Simulation summary

When a Ga atom (bonded to 4 O at 1.83 to 1.90 Å) in amorphous Ga-Zn oxide (Ga:Zn = 5:1) (defect-free, quenched sample 4) is calculated with DFT (r2SCAN) (remark: such values missed their lab check; a learned potential made the glass), the C_Q(⁷¹Ga) is 27.0 MHz and the ηQ is 0.53. When a Ga atom (bonded to 4 O; 3.34 Å from the defect) at an O vacancy with one H 2.6 Å away (charge -1; as H on metal; the missing O was bonded to 1 In and 2 Ga; the metals nearest to the vacant site are Ga at 1.4 Å, In at 1.9 Å, Ga at 2.1 Å, Zn at 3.1 Å and Ga at 3.4 Å) in amorphous mixed oxide of indium, gallium and zinc in the atomic proportions 1:4:1 is calculated with HSE06 on r²SCAN geometries (remark: such values missed their lab check; a learned potential made the glass; metals trap two of the electrons, and in HSE06 such forms are almost never as stable as charge +1), the C_Q(⁷¹Ga) is -16.7 MHz. When a Ga atom (bonded to 5 O; 3.69 Å from the defect) at an O vacancy holding one H (charge -1; as H on metal; the missing O was bonded to 3 Ga; nearest metals Ga at 1.4 Å, Ga at 1.7 Å, Ga at 2.1 Å, Ga at 3.1 Å and Ga at 3.5 Å) in amorphous form of Ga2O3 is calculated with LAK on r²SCAN geometries (remark: such values missed their lab check; a learned potential made the glass; metals trap two of the electrons; the sign means little, as η is near 1), the C_Q(⁷¹Ga) is -18.8 MHz. When a Ga atom (bonded to 4 O; 3.96 Å from the defect) at interstitial H (charge -1; as H on metal; nearest metals Ga at 1.6 Å, In at 2.0 Å, In at 3.3 Å, Ga at 3.4 Å and Ga at 3.5 Å) in amorphous indium gallium oxide with an atomic In:Ga ratio of 1:5 is calculated with DFT (r2SCAN) (remark: such values missed their lab check; a learned potential made the glass; usually not the lowest form at this charge), the C_Q(⁷¹Ga) is 27.8 MHz and the ηQ is 0.42. We ran HSE06 on r²SCAN geometries on a Ga atom (with a share of the trapped electrons; neighbours O at 1.89, 1.91 and 1.95 Å; nearest metal Ga at 2.47 Å; 4.14 Å from the defect) at interstitial H (charge -1; as a hydroxyl; nearest metals Ga at 2.5 Å, Ga at 2.7 Å, Ga at 3.1 Å, Ga at 3.3 Å and Ga at 3.3 Å) in amorphous gallium zinc oxide with an atomic Ga:Zn ratio of 2:1 (remark: such values missed their lab check; a learned potential made the glass; metals trap two of the electrons; includes a lasting rearrangement of the glass) and found that its C_Q(⁷¹Ga) is -27.9 MHz and its ηQ is 0.20.